Formula  System  Theory  Remark  Result
clean (100) surface of TiN  reaction RuCpEt(CO)2 → Ru(C5H5)Et(CO)* + CO* (RuCpEt(CO)2 = dicarbonyl(cyclopentadienyl)(ethyl)ruthenium) at a full inhibitor layer of bis(dimethylamino)dimethylsilane (bound by SiMe2(NMe2)2 → SiC4H12N* + C2H6N*; 1.1 per nm²), 1.78 nm² periodic slab model  optB88-vdW//r2SCAN+rVV10  not checked against measurements; from a constrained structure, not a true saddle; its electronic state is in doubt  activation barrier (from the adsorbed state) 1.36 eV
m-HfO$_{2}$($\bar{1}$11) with surface hydroxyls present as bridging OH (2.3 nm⁻²) and terminal OH (2.3 nm⁻²)  reaction Ru(tmm)(CO)3 → Ru(tmm)(CO)2* + CO (Ru(tmm)(CO)3 = tricarbonyl(trimethylenemethane)ruthenium), 1.31 nm² periodic slab model  HSE06-D3(BJ)//r2SCAN+rVV10  r2SCAN+rVV10 missed its lab check on barriers  activation barrier (from the adsorbed state) 1.54 eV; transition-state energy (relative to the separated reactants) 0.61 eV
amorphous MoO$_{3}$ with 4.1 OH/nm² (native-oxide model for Mo) after O-H* + MoO$_{2}$Br$_{2}$ → O-MoO$_{2}$Br* + HBr  reaction MoO2Br* + H2 → MoHO2* + HBr, 1.46 nm² periodic slab model  r2SCAN+rVV10  not checked against measurements; one patch of a glass that a learned potential made; the precursor's own reaction is doubtful  activation barrier (from the adsorbed state) 1.28 eV; transition-state energy (relative to the separated reactants) 1.21 eV; reaction energy (from the separated reactants to the adsorbed products) 1.00 eV; reaction energy (from the separated reactants to the separated products) 1.37 eV; reaction energy (from the separated reactants to the separated products, with the surface annealed) 1.18 eV; desorption energy of the gaseous product 0.37 eV
α-cristobalite SiO$_{2}$(101) with a surface Si-H density of 4.9 nm⁻²  reaction Mo(PhEt)2 → Mo(PhEt)* + PhEt (Mo(PhEt)2 = bis(ethylbenzene)molybdenum), 1.63 nm² periodic slab model  optB88-vdW//r2SCAN+rVV10  r2SCAN+rVV10 missed its lab check on barriers; a lower path may exist; from a constrained structure, not a true saddle  activation barrier (from the adsorbed state) 2.49 eV; transition-state energy (relative to the separated reactants) 1.67 eV
Ru(10$\bar{1}$0) (clean surface)  reaction Hf(NMe2)4 → Hf(NMe2)3* + NMe2* (Hf(NMe2)4 = tetrakis(dimethylamido)hafnium) at a full inhibitor layer of (dimethylamino)trimethylsilane (bound by SiMe3(NMe2) → SiC5H14N* + ½ H2; 2.2 per nm²), 0.92 nm² periodic slab model  rev-vdW-DF2//r2SCAN+rVV10  not checked against measurements; an unconfirmed saddle; crowded by its periodic images; its electronic state is in doubt; r2SCAN+rVV10's magnetism here may be an artefact; the inhibitors move aside, over an unknown barrier  activation barrier (from the adsorbed state) 2.31 eV
amorphous Si3N4 with 4.3 F and 4.3 NH per nm²  reaction N-H* + Hf(OtBu)4 → N-Hf(OtBu)3* + tBuOH (Hf(OtBu)4 = tetrakis(tert-butoxo)hafnium), 1.16 nm² cell  ωB97M-V//r2SCAN+rVV10  r2SCAN+rVV10 missed its lab check on barriers; crowded by its periodic images; its edge-sharing tetrahedra may be unusually reactive; one patch of a glass that a learned potential made; the slab has a lower form  activation barrier (from the adsorbed state) 0.71 eV; transition-state energy (relative to the separated reactants) -0.70 eV
Si(100)-2×1 fully covered by H–Si–Si–NH$_{2}$ dimers with the same orientation along the row  reaction Si-H* + Hf(MeCp)2Me(OMe) → Si-Hf(MeCp)2(OMe)* + CH4 (Hf(MeCp)2Me(OMe) = methoxo(methyl)bis(methylcyclopentadienyl)hafnium), 1.18 nm² periodic slab model  ωB97M-V//r2SCAN+rVV10  r2SCAN+rVV10 missed its lab check on barriers; crowded by its periodic images  activation barrier (from the adsorbed state) 1.83 eV
amorphous WO3 with 4.1 OH per nm² (a model of tungsten's native oxide), carrying the product of O-H* + Ru(dmbd)(CO)3 → O-Ru(CO)3(dmbd·H)*  reaction Ru(CO)3(dmbd·H)* + H2 → Ru(CO)2(dmbd·H)(H2)* + CO, 1.46 nm² periodic slab model  ωB97M-V//r2SCAN+rVV10  not checked against measurements; one patch of a glass that a learned potential made; the ligand could probably leave far faster unaided; the saddle may be that of another motion  activation barrier (from the adsorbed state) 1.26 eV; transition-state energy (relative to the separated reactants) 1.15 eV